Computed values

cinnabar-type HgSe, Na<sub>Hg</sub>, 1 out of 12; PET-OMat-S (machine-learned potential); energy of substitution -0.85 eV
ordered AlP<sub>0.5</sub>Sb<sub>0.5</sub> (space group I-42d, No. 122), (110) surface plane, d<sub>slab</sub> = 6.2 Å; HSE06; mean distance to the closest neighbouring atom 2.413 Å; distance between the top and bottom atomic planes of the slab 4.841 Å; shortest interatomic distance 2.310 Å
Sc6PtSn2 (space group P31m), neutral Sc vacancy (13-fold site), 27-atom cell; r2SCAN; density of states within about 0.4 eV of the Fermi energy 1.063 states/eV per atom
CSiW<sub>2</sub> (space group Pmm2, No. 25); r2SCAN; θ<sub>D</sub>^el 402.6 K